Computed values

LaCI (C2/m) by r2SCAN+rVV10 => net magnetization 0.00 μB per atom
SnNbO3 (P2_1/c) by r2SCAN+rVV10 => net magnetization 0.00 μB per atom
Fe8Be8AlSi7 (I4mm) by r2SCAN => net magnetization 0.00 μB per atom
Zn3ScN3 (P6_3/mcm) by r2SCAN => net magnetization 0.00 μB per atom
ScFe (Pm-3m) by r2SCAN => net magnetization 0.74 μB per atom
XeBr2 (Pmc2_1) by r2SCAN+rVV10 => net magnetization 0.00 μB per atom
MoMn3AlAs4 (Cmc21) by r2SCAN+rVV10 (remark: the magnetic order is undecided) => net magnetization 1.23 μB per atom
Al2NbO5 (Pnnm) by r2SCAN => net magnetization 0.00 μB per atom
TiNbCrMnNi (P4/mmm) by r2SCAN (remark: the magnetic order is undecided) => net magnetization 0.56 μB per atom
VSiF7 (C2/c) by r2SCAN+U (remark: the magnetic order is undecided) => net magnetization 0.22 μB per atom
Co5AsO8 (R-3m) by r2SCAN+U => net magnetization 0.14 μB per atom
CuAgC (P-3) by r2SCAN => net magnetization 0.00 μB per atom
Sc2InN2 (Pmmn) by r2SCAN => net magnetization 0.00 μB per atom
Nb2VS4 (Pmmn) by r2SCAN+rVV10 => net magnetization 0.00 μB per atom
LaHfSbO6 (P21/c) by r2SCAN+rVV10 => net magnetization 0.00 μB per atom
Ti8OsCu2Te (P3m1) by HSE06+D3 (remark: the magnetic order is undecided) => net magnetization 0.00 μB per atom